First-principles data

B3LYP-D4/C-PCM predicts that the third transition state in the aqueous cleavage of the Si-O bond of Si(OH)3-OC2H5 (a cluster model of deposited SiO2) by water (helped by H3PO4) (3 further explicit waters, etchant at 1 mol/L, associative path; at this point: Si-O breaks) has a Si-O distance (bond to the leaving group) of 2.248 Å and a magnitude of the imaginary frequency of 124 cm-1.